Within DFT (LDA), Sn-site Y in pyrite-type SnO$_{2}$ in Pa$\bar{3}$, no. 205 (1 in 8) (remark: doubtful: it includes the strain energy of another functional's geometry) is found to have a substitutional energy of -3.03 eV.
Within DFT-PBEsol, a Pt$_{4}$PdZn$_{5}$(1 1 0) slab in P4/mmm, no. 123 (8.0 Å film) is found to have a surface energy of 1.86 J/m^2.
Within HISS, an ordered Mg$_{0.5}$Hg$_{0.5}$S(0 1 0) slab in Cm, no. 8 (9.4 Å film) (remark: doubtful: the cell's symmetry or starting geometry may have kept it from a lower structure) is found to have an IP of 6.66 eV.
Within TM, a MgAuBiTe$_{3}$(0 1 0) slab in P2$_{1}$/m, no. 11 (8.8 Å film) is found to have an electron affinity χ of 4.06 eV.
Within DFT (r2SCAN), Ca-site Zr in Ca$_{2}$Pd$_{4}$Ge$_{3}$Si in C222, no. 21 (1 in 6) is found to have a D(E) averaged from about 0.4 eV below to about 0.4 eV above E$_{F}$ of 0.435 states/eV per atom.
A neutral Au-on-Sc antisite in MgScAu2Si2 in P-6m2 (24-atom cell) was studied in DFT (r2SCAN), where its mean radial shift ⟨Δr⟩ of the defect's first neighbours (negative if inward) equals 0.026 Å and its largest host-atom relaxation distance equals 0.706 Å.
A neutral Si vacancy (10-fold site) in ZrTiGeSi$_{3}$ in C222$_{1}$, no. 20 (36-atom cell) was studied in DFT (r2SCAN), where its mean radial shift ⟨Δr⟩ of the defect's first neighbours (negative if inward) equals -0.131 Å and its largest host-atom relaxation distance equals 1.348 Å.
Cr-site Fe in CrAu$_{5}$ in Cmmm, no. 65 (1 in 4) was studied in DFT-PBEsol (remark: doubtful: it relaxed to a cell whose proportions differ from the given one's by over 8%), where its D(E) averaged from about 0.4 eV below to about 0.4 eV above E$_{F}$ equals 0.505 states/eV per atom, its near-E$_{F}$ spin polarization equals 25.64 %, its total spin magnetic moment of the cell equals 1.172 μ_B and its maximum site-projected spin moment equals 3.647 μ_B.
TaSn3S4Se4 in P2/m was studied in DFT (r2SCAN), where its D(E) averaged from about 0.4 eV below to about 0.4 eV above E$_{F}$ equals 0.163 states/eV per atom.
Within HSE12, a BeZnTe$_{2}$(0 1 0) slab in Pna2$_{1}$, no. 33 (4.1 Å film) (remark: doubtful: it includes the strain energy of another functional's geometry) is found to have a surface energy of 0.25 J/m^2.
A neutral Al-on-Hf antisite in Hf2Ti2Al3 in Cmmm (28-atom cell, from the pure elements) was studied in PET-OMat-S (machine-learned potential), where its defect formation energy equals 0.39 eV.
Within r2SCAN+D3(BJ)-ATM+SOC, TiGa$_{6}$ in P6$_{3}$/mmc, no. 194 is found to have a D(E) averaged from about 0.4 eV below to about 0.4 eV above E$_{F}$ of 0.341 states/eV per atom.